Computed values

dissociation of adsorbed WO2Cl2 into adsorbed WOCl2 and O on H-covered, Si-terminated tetragonal WSi2(112) (7.2 H nm⁻²), 1.24 nm² cell; optB88-vdW//rev-vdW-DF2 (remark: the same calculation in rev-vdW-DF2 missed its lab check on clean surfaces' barriers); energy of the transition state relative to the gas-phase reactant -1.74 eV; energy of the transition state less that on the clean surface, both relative to the gas 0.20 eV
gaseous Hf(NMe2)3(NSi2H6), name: tris(dimethylamido)(disilylamido)hafnium; G0W0@ωB97X-D3(BJ)//ωB97X-D3(BJ) (remark: not checked against measurements); binding energy of occupied level 1 (counted from the highest, with levels of like energy grouped) 8.3 eV; binding energy of occupied level 2 (counted from the highest, with levels of like energy grouped) 8.5 eV; binding energy of occupied level 3 (counted from the highest, with levels of like energy grouped) 9.6 eV; binding energy of occupied level 4 (counted from the highest, with levels of like energy grouped) 10.8 eV; binding energy of occupied level 5 (counted from the highest, with levels of like energy grouped) 11.3 eV; binding energy of occupied level 6 (counted from the highest, with levels of like energy grouped) 11.3 eV
amorphous In-Ga-Zn oxide (In:Ga:Zn = 1:4:1), H atom (neighbours Ga at 1.62 Å (which has 3 O), Ga at 1.88 Å (4 O); nearest O at 2.54 and 2.65 Å) at an O vacancy holding one H (charge 0; as H on metal; the missing O was bonded to 3 Ga and 1 Zn; nearest metals Ga at 1.7 Å, Ga at 1.9 Å, Ga at 2.5 Å, Zn at 2.7 Å and Ga at 3.6 Å); DFT (r2SCAN) (remark: not checked against measurements; a learned potential made the glass; it may ionize in a larger cell; this form is never the stable one in HSE06); isotropic ¹H hyperfine coupling 10.3 MHz; principal ¹H hyperfine value (smallest in size) 9.3 MHz; principal ¹H hyperfine value (middle in size) 9.4 MHz; principal ¹H hyperfine value (largest in size) 12.2 MHz
amorphous In-Ga oxide (In:Ga = 3:1), O atom (bonded to 3 In at 2.04 to 2.19 Å), defect-free, quenched sample 7; LAK on r2SCAN geometries (remark: such values missed their lab check; a learned potential made the glass); quadrupole coupling C_Q of ¹⁷O 4.39 MHz